CCTBA/clean Ti(0001) (non-dissociative adsorption, θ = 0.84 nm⁻²) was studied in vdW-DF2 (remark: partly dissociated, with a bond stretched by over 18%; at best metastable, as a reacted form is lower in r2SCAN+rVV10), where its shortest bond length between an Co atom of the adsorbate and an Ti atom of the surface equals 2.56 Å.